- hexagonal TiSiO4 (P-6m2, no. 187): MACE-MPA-0 (machine-learned potential) mean atomic volume 20.9 Å^3/atom